Calculated properties

We ran r2SCAN ΔSCF on r2SCAN+rVV10 geometries on a surface Hf atom (bonded to 6 O, and to C of the adsorbate; 0.8 Å below the adsorbate-free surface's top heavy atom) beside reacted AlEt3 (split into C4H10Al (on Hf and O) and C2H5 (on Hf)) on bare (001) surface of monoclinic HfO$_{2}$ (adsorption density 0.95 nm⁻²) (remark: its lab check passed, but had no case like this; the surface is metastable, as it has a lower form; other products may be lower; less sure for a transition metal in a compound) and found that its Hf 4f7/2 binding energy shift relative to the substrate peak is 0.02 eV, its initial-state contribution to the Hf 4f7/2 core-level shift relative to the substrate peak is 0.06 eV and its screening component of the substrate-referenced hafnium 4f7/2 binding-energy shift is -0.04 eV.